Formula	Functional	Remark	Activation barrier from the adsorbed reactant [eV]	Energy of the transition state relative to the gas-phase reactant [eV]
splitting of CH2CO* into co-products CH2* and CO* on the (10-15) face of ruthenium	rev-vdW-DF2	this method missed its lab check; the saddle is mainly another motion than the bond's breaking	0.72	-1.66
SiHBr3* → SiHBr2* + Br* on Mo(110)	optB88-vdW//rev-vdW-DF2	the same calculation in rev-vdW-DF2 missed its lab check; it probably has a faster way to split	0.00	-1.04